- AuAgSn in F-43m, No. 216: N12 energy of formation 0.0 eV/atom
- Pb₂Ge₃SeTe₄ in Imm2, No. 44: DFT (LDA) (remark: doubtful: it includes the strain energy of another functional's geometry) energy of formation -0.2 eV/atom
- Ba3In2As4 in C2/m: DFT-PBEsol energy of formation -0.8 eV/atom
- NbIr₅Al₄ in P4/mmm, No. 123: DFT-PBEsol energy of formation -0.9 eV/atom
- ScZr₄Cd in Cmmm, No. 65: DFT (LDA) (remark: doubtful: it includes the strain energy of another functional's geometry) energy of formation -0.1 eV/atom
- KAgO2 in Cmcm: DFT-PBEsol energy of formation -0.7 eV/atom
- PdNiCl₆ in R-3, No. 148: DFT-PBEsol (remark: not the ground state) energy of formation -0.5 eV/atom
- MgHfCu₂ in P4/mmm, No. 123: SCAN (remark: doubtful: it includes the strain energy of another functional's geometry) energy of formation -0.2 eV/atom
- CaLaNi in Cmcm, No. 63: DFT-PBEsol energy of formation -0.2 eV/atom
- In₂B₂AsSb₃ in Pmm2, No. 25: PET-OMAD-S (machine-learned potential) energy of formation 0.3 eV/atom
- AgIr₂Cu in P4/mmm, No. 123: OFR2 energy of formation 0.4 eV/atom
- ordered Zr₁.₅Ti₀.₅NbN₃ in P3m1, No. 156: vdW-DF2 energy of formation -1.4 eV/atom
- AgTlSe₂ in R-3m, No. 166: DFT-r2SCAN energy of formation -0.2 eV/atom
- HfZrSn2S8 in I-4m2: DFT (LDA) energy of formation -1.0 eV/atom
- ordered Na₁.₂₅Li₀.₇₅O in P-43m, No. 215: DFT-PBEsol energy of formation -1.4 eV/atom
- WSiC₂ in R3m, No. 160: DFT-HSE06 (remark: doubtful: it includes the strain energy of another functional's geometry) energy of formation 0.4 eV/atom
- ZrGa₇ in Fm-3m, No. 225: DFT-PBEsol energy of formation -0.2 eV/atom
- Hf2S3Se in Pm: DFT (LDA) (remark: doubtful: it includes the strain energy of another functional's geometry) energy of formation -1.6 eV/atom
- CuZrP₂ in P4/nmm, No. 129: MACE-MPA-0 (machine-learned potential) energy of formation -0.8 eV/atom
- HfTaGa in Ima2, No. 46: DFT-HSE06 energy of formation -0.4 eV/atom
- Hg₅AuCu₂ in I4/mmm, No. 139: DFT-HSE06 energy of formation 0.1 eV/atom
- PtGaSi in P4/nmm: DFT-HSE06 (remark: doubtful: it includes the strain energy of another functional's geometry) energy of formation -0.6 eV/atom
- Ba2Ag5BiSe3S3 in Cm: BEEF-vdW energy of formation -0.8 eV/atom
- HfRu₄Pt in F-43m, No. 216: SevenNet-l3i5 (machine-learned potential) energy of formation -0.2 eV/atom